Simulation summary

Al2Ga2SbAs3 (Pmm2)
functional: HSE06 hybrid DFT
average volume per atom: 24.4 Å3/atom

PdPb2 (I4/mcm)
functional: HSE12s
remark: without LO-TO splitting
highest optical phonon frequency at Γ: 140 cm^-1